Calculated properties

[DFT-HSE06] ScZrAu6 (P4/mmm) (remark: doubtful: it includes the strain energy of another functional's geometry): formation energy = -0.33 eV per atom
[optB88-vdW] BaZn2PtAu (I4mm): formation energy = -0.65 eV per atom